{"formula": "alpha-Al2O3", "sg": "R-3c", "case": "Si at an interstitial site, charge +2, no free-carrier scattering, 1e20 defects/cm³, averaged over directions", "xc": "HSE06 (partly with r2SCAN force constants) + T-matrix and Boltzmann transport", "remark": "the same calculation in r2SCAN missed its lab check on dopants that give free carriers; the defect's scattering is probably a little low", "lattice thermal conductivity at 300 K (with only the defect's force-constant change, as if it had no mass) [W/(m K)]": 24.7}
{"formula": "SiO2 (amorphous, free surface OH: 1.4 nm⁻²)", "case": "etch step (*O)3Si(OH) + HF(g) + HF(g) → (*O)2SiF(OH) + *OH + HF(g) (HF breaking the Si-O back bond, with a second HF as the proton's relay), at the Si that starts bonded to O at 1.62, O at 1.63, O at 1.65 and O at 1.66 Å, whose 1.66 Å bond breaks, 1.45 nm² cell", "xc": "transition-state theory on r2SCAN+rVV10", "remark": "this method missed its lab check on barriers; a higher saddle may lie on the way; one patch of a glass that a learned potential made; one site of one small amorphous model; the barrier may be largely the molecule's release from another site; the surface is metastable, as it has a lower form", "log10 of the rate constant of crossing the barrier in s⁻¹ (from the adsorbed state, 25 °C)": -3.7, "log10 of the rate constant of crossing the barrier in s⁻¹ (from the adsorbed state, 250 °C)": 3.5}